DFT results

Task: estimate the DFT-PBEsol result for Mg4MnO5 [I4/mmm] (-2% biaxial strain in the (001) plane).
Answer: net magnetic moment μ 0.46 Bohr magnetons per atom

Q: What does DFT-r2SCAN give for cubic VPtSi [F-43m, #216]?
A: The net magnetic moment μ is 0.33 Bohr magnetons per atom.